GaAl3O6 (Pna21), no spin; r²SCAN; cohesive energy per atom 6.03 eV/atom
hexagonal Zn2Ir4ReLi (P-6m2), no spin; r²SCAN; cohesive energy per atom 5.28 eV/atom; D(EF) 0.606 per eV per atom
tetragonal NbTiSr2O5S (P4mm); r²SCAN; cohesive energy per atom 6.15 eV/atom; D(EF) 0.254 per eV per atom
Tl2TiO3 (P21/m); r2SCAN+rVV10; cohesive energy per atom 5.09 eV/atom
rhombohedral Mg2Li5N3 (R-3m); r²SCAN; cohesive energy per atom 3.16 eV/atom
TlInCl2 (P21/m); r2SCAN+rVV10; cohesive energy per atom 3.00 eV/atom
cubic TiAs (Fm-3m); r²SCAN; cohesive energy per atom 4.73 eV/atom
cubic InZrIr2 (Fm-3m); r²SCAN; cohesive energy per atom 6.23 eV/atom